When ZrMo₃N₄ [P-3m1, #164] is calculated with r²SCAN+rVV10, the density of states within about 0.4 eV of the Fermi level is 0.382 states/eV per atom.
When MnFe₇B₄ [Cmm2, #35] (under biaxial strain of +2.4% in the (001) plane) is calculated with DFT-PBEsol, the density of states within about 0.4 eV of the Fermi level is 0.903 states/eV per atom, the spin polarisation near the Fermi level is -5.15 %, the largest spin moment on one atom is 1.825 μB, the energy relative to the unstrained cell is 14.21 meV/atom and the mean in-plane stress, positive in tension is 10.95 GPa.
When Fe₂Ni [Cmcm, #63] is calculated with DFT-PBEsol, the density of states within about 0.4 eV of the Fermi level is 0.868 states/eV per atom, the spin polarisation near the Fermi level is -46.75 % and the largest spin moment on one atom is 2.708 μB.
We ran PBE+D3(BJ) on W₂TiMoSe₈ [Pmm2, #25] (under biaxial strain of -1% in the (010) plane) and found that its density of states within about 0.4 eV of the Fermi level is 0.327 states/eV per atom, its energy relative to the unstrained cell is 2.827 meV/atom and its mean in-plane stress, positive in tension is -2.175 GPa.
We ran DFT-PBE on TiCoSi [Pnma] and found that its density of states within about 0.4 eV of the Fermi level is 0.784 states/eV per atom.
We ran DFT-PBE on MgZn2-type ScOs₂ (ε_[1-100] = +1.5%, uniaxial) and found that its density of states within about 0.4 eV of the Fermi level is 0.934 states/eV per atom.
When Cr₄GeS₈ [F-43m, #216] (in the unit cell of V₄GeS₈) is calculated with DFT-PBE (remark: doubtful), the density of states within about 0.4 eV of the Fermi level is 0.306 states/eV per atom and the spin polarisation near the Fermi level is 40.68 %.
When FeSn2 [Fmmm] (+2% uniaxial strain along [001]) is calculated with PW91, the density of states within about 0.4 eV of the Fermi level is 0.567 states/eV per atom and the largest spin moment on one atom is 2.087 μB. In the lab, unstrained FeSn2 (C16 (CuAl2 type), I4/mcm) shows an ordered moment of 1.64 μB (for Fe, 5 K).